Calculated properties

[SevenNet-l3i5 (machine-learned potential)] PbHgS2 (space group R-3m): lowest optical phonon at the zone centre (negative if imaginary) = 16.25 cm⁻¹
[optB88-vdW] ZrSnCl6 (space group P-31m, No. 162): lowest optical phonon at the zone centre (negative if imaginary) = 28.33 cm⁻¹
[WC] PbCd2SSe2 (space group P-3m1, No. 164), +2.4% equibiaxial strain in (0001): lowest optical phonon at the zone centre (negative if imaginary) = 52.18 cm⁻¹
[CHGNet 0.3.0 (machine-learned potential)] MnS (space group P63/mmc) (remark: not the ground state): lowest optical phonon at the zone centre (negative if imaginary) = -74.24 cm⁻¹